Simulation summary

Crystal; Symmetry; Functional; Remark; ΔEf [eV/atom]
HfWZr2C4; Pmmm; optB88-vdW; doubtful: it includes the strain energy of another functional's geometry; -0.8
PdAl4Si; R-3m; HSE06 hybrid DFT; doubtful: it includes the strain energy of another functional's geometry; -0.4
ZnSn3O4; Pmm2; r2SCAN+rVV10; -; -1.4
Sn5S2Te3; Cm; HSE06 hybrid DFT; -; -0.3